We ran r2SCAN on strontium at the cesium position in cesium hexabromoselenate in Fm-3m, #225 (1 out of 8) and found that its lattice constant a is 10.77 Å, its mean distance from the doped site to its 12 nearest neighbours is 3.678 Å and its change in volume per atom is -3.011 %.

We ran MACE-MPA-0 (machine-learned potential) on GaAlN2 (100) in Pmn2_1, #31 (film 9.4 angstroms in thickness) and found that its surface energy is 1.8 J/m2.

We ran HSE06@PBE on Al3NO3 in R-3m, #166 and found that its theoretical widest gap near the Fermi level is 5.776 eV and its theoretical gap between filled and empty levels is 5.776 eV.

We ran PBEsol on Pb2ZrNbO6 in Fm-3m and found that its transverse speed of sound in a polycrystal is 2.559 km/s and its elastic Debye temperature is 356.1 K.

When AgZn3 (11-20) in P-6m2, #187 (film 7.2 angstroms in thickness) is calculated with PBE, the work function is 4.2 eV.

When Ta3Mn3Sb2 in Pmm2, #25 is calculated with PBE, the lattice constant a is 5.076 Å, the lattice constant b is 5.208 Å, the lattice constant c is 5.044 Å, the density is 11.85 g/cm³, the mean distance to the nearest neighbour is 2.603 Å and the mean distance from Mn to its 2 nearest neighbours is 2.533 Å.

When HgZnS2 in P6_3mc, #186 is calculated with HSE06@PBE, the theoretical widest gap near the Fermi level is 1.408 eV and the theoretical gap between filled and empty levels is 1.408 eV.

We ran r²SCAN+rVV10 on neutral antisite gallium on the indium sublattice in InGa3N4 in P6_3mc, #186 (48 atoms per supercell, pure elements as reference) (remark: doubtful: it includes the strain energy of another functional's geometry) and found that its defect formation energy is -1.1 eV.

We ran WC on Au3In in Pmmn and found that its density of states within about 0.2 eV of the Fermi level is 0.307 states/eV per atom.

When SrCaCd4Sb4 in C2/m, #12 is calculated with PET-MAD-S 1.6 (machine-learned potential), the volume is 30 Å³/atom.

We ran LDA on KIn4 in I4/mmm, #139 and found that its density of states within about 0.2 eV of the Fermi level is 0.400 states/eV per atom.

We ran PBEsol on BaNCSCl in P2_1/m, #11 and found that its theoretical widest gap near the Fermi level is 3.943 eV and its theoretical gap between filled and empty levels is 3.943 eV.

When a neutral vacant silicon site in Ti3MoSi2C6 in C2, #5 (supercell size: 36 atoms) is calculated with LDA (remark: doubtful: the average over energy may be far from the value at the Fermi level itself, and can even change the other way), the density of states within about 0.4 eV of the Fermi level is 0.301 states/eV per atom.

When Pt2Mo-type VNi2 (001) (film 7.5 angstroms in thickness) is calculated with LDA, the surface energy is 3.6 J/m2.

We ran GFN1-xTB (tight binding) on GeSi2N4 in Pm, #6 and found that its theoretical band gap is 3.7 eV.

When the (11-20) surface of AgCrS2 in R3m (7.1 Å film) is calculated with LDA, the work function is 5.1 eV.